Calculated properties

compound; symmetry; functional; result
tetragonal Ag2O4P; I4/mmm; DFT (r2SCAN); "resistivity times mean free path along worst axis 43.1 ×10⁻¹⁶ Ω m²; spin polarisation of current -38 %"
orthorhombic K2Ni3Te4; Fmmm; r2SCAN+rVV10; "energy above hull 51 meV/atom; cohesive energy 3.45 eV/atom; density 5.24 g/cm³; formation energy with spin-orbit coupling -0.491 eV/atom"
rhombohedral CoCuO3; R-3; r2SCAN+U; "bulk over shear modulus 1.87; longitudinal sound speed 7.86 km/s; transverse sound speed 4.39 km/s; mean sound speed 4.89 km/s; Debye temperature 701 K; minimum lattice thermal conductivity 2.1 W/(m K)"
tetragonal IrLa3S2; I4/mmm; r2SCAN+rVV10; mean interband ε2 from 800 to 2500 nm 8.7
orthorhombic AlCu2Pd5; Pbam; DFT (r2SCAN); "interband ε2 (0.5 eV) 75; interband ε2 (0.75 eV) 73; interband ε2 (1 eV) 45; interband ε2 (1.25 eV) 32; interband ε2 (1.5 eV) 25; interband ε2 (2 eV) 16"
Au8ZnAl2; C2/m; hybrid DFT (HSE06); computed band gap 0.00 eV
triclinic NiO8P2Te; P-1; r2SCAN+U; "electrons per atom (filled shells, Ni 3d) 8.1; band centre from the valence band top (filled shells, Ni 3d) -2.53 eV; electrons per atom (filled shells, P 3p) 1.1; band centre from the valence band top (filled shells, P 3p) -5.43 eV; electrons per atom (filled shells, Te 5s) 1.6; band centre from the valence band top (filled shells, Te 5s) -8.73 eV"
CaLa4Co2; P-1; DFT (r2SCAN); "nearest neighbours (La–Co) 2.43 Å; nearest neighbours (Ca–La) 3.87 Å"